Calculated properties

Compound & Space group & lab value & Method & Resistivity ρ at 300 K [uOhm cm] \\
\hline
Cu & R$\bar{3}$m & Cu (fcc, Fm-3m): resistivity 1.69 μΩ cm (298 K) & PBEsol & 1.9 \\